First-principles data

hexagonal FeGe (P6/mmm) | GGA-PBE | magnetic moment 0.67 Bohr magnetons per atom [experimental value: FeGe (B20, P213): saturation moment per atom 0.5 μB (bulk, field-saturated helimagnet)]